According to r2SCAN meta-GGA, AcBaN₄Np (I4mm, No. 107) has an energy offset between the first and second valence bands of 0.00 eV.

At the r²SCAN+rVV10 level, BiBr₆CsMg (P312, No. 149) shows an energy offset between the first and second valence bands of 0.35 eV.

At the r²SCAN+rVV10 level, Cd₃Cl₃P (Pnma, No. 62) shows an energy offset between the first and second valence bands of 0.01 eV.

According to r²SCAN+rVV10, C₁₀H₆B₂N₄F₄ (C2/m, No. 12) has an energy offset between the first and second valence bands of 0.22 eV.

According to r²SCAN+rVV10, Ac₂I₂Sn (R-3m, No. 166) has an energy offset between the first and second valence bands of 0.00 eV.

At the r²SCAN+rVV10 level, Cl₂IRb₃ (P-3m1, No. 164) shows an energy offset between the first and second valence bands of 0.00 eV.

At the r²SCAN+rVV10 level, ordered CaAs₀.₅P₀.₅ (R3m, No. 160) shows an energy offset between the first and second valence bands of 0.00 eV.

According to r2SCAN meta-GGA, As₃FO₁₂Sr₅ apatite has an energy offset between the first and second valence bands of 0.00 eV.

According to r2SCAN meta-GGA, HPd₂Rb (Fd-3m, No. 227) has an energy offset between the first and second valence bands of 0.00 eV.

At the r²SCAN+rVV10 level, Ce₂P₆Sr₃Th (C2/m, No. 12) shows an energy offset between the first and second valence bands of 0.00 eV.

According to r²SCAN+rVV10, C11H8N4 (P21/m) has an energy offset between the first and second valence bands of 0.00 eV.

According to r2SCAN meta-GGA, Ge₂N₆Sr₅ (C2/c, No. 15) has an energy offset between the first and second valence bands of 0.00 eV.

At the r2SCAN meta-GGA level, Cl₆Li₂NaSb (R3, No. 146) shows an energy offset between the first and second valence bands of 0.98 eV.

According to r2SCAN meta-GGA, Zn₃(PO₄)₂·H₂O (P2₁/c, No. 14) has an energy offset between the first and second valence bands of 0.00 eV.

At the r2SCAN meta-GGA level, rubidium metaphosphate (RbPO₃) (Pnma, No. 62) shows an energy offset between the first and second valence bands of 0.00 eV.

At the r²SCAN+rVV10 level, Ge3Cl5F (Cm) shows an energy offset between the first and second valence bands of 0.05 eV.

At the r2SCAN meta-GGA level, SrGaAsO (P63mc) shows an energy offset between the first and second valence bands of 0.00 eV.

According to r²SCAN+rVV10, Sb₄Th₃ (I-43d, No. 220) has an energy offset between the first and second valence bands of 0.00 eV.

At the r2SCAN meta-GGA level, C₂NaO₆Rh (R-3, No. 148) shows an energy offset between the first and second valence bands of 0.21 eV.

According to r²SCAN+rVV10, C₃₆H₂₈N₂NiO₂ (P-1, No. 2) has an energy offset between the first and second valence bands of 0.49 eV.

According to r²SCAN+rVV10, KTlI2 (R-3m) has an energy offset between the first and second valence bands of 0.64 eV.

At the r²SCAN+rVV10 level, AgBa₂N (R3m, No. 160) shows an energy offset between the first and second valence bands of 0.53 eV.

According to r2SCAN meta-GGA, HfO₆Pt₂ (P-31m, No. 162) has an energy offset between the first and second valence bands of 0.00 eV.

According to r²SCAN+rVV10, C₂₈H₂₂N₂O₁₈Sm₂ (P-1, No. 2) has an energy offset between the first and second valence bands of 0.16 eV.

According to r²SCAN+rVV10, BaS₄Tm₂ (Pnma, No. 62) has an energy offset between the first and second valence bands of 0.03 eV.

At the r2SCAN meta-GGA level, BiNaO₈SW (I-4, No. 82) shows an energy offset between the first and second valence bands of 0.23 eV.

At the r2SCAN meta-GGA level, HgRh₂Se₄ (Fd-3m, No. 227) shows an energy offset between the first and second valence bands of 0.00 eV.

At the r²SCAN+rVV10 level, CsLiIn2Cl8 (R-3) shows an energy offset between the first and second valence bands of 0.00 eV.

According to r²SCAN+rVV10, C₃₀H₂₂N₆ (P-1, No. 2) has an energy offset between the first and second valence bands of 0.96 eV.

At the r2SCAN meta-GGA level, Na₂O₄SrTh (P2/m, No. 10) shows an energy offset between the first and second valence bands of 0.32 eV.

At the r²SCAN+rVV10 level, KSb₂Se₄ (P-1, No. 2) shows an energy offset between the first and second valence bands of 0.27 eV.

At the r²SCAN+rVV10 level, Ag₂HgS₃SnTe (Cm, No. 8) shows an energy offset between the first and second valence bands of 0.23 eV.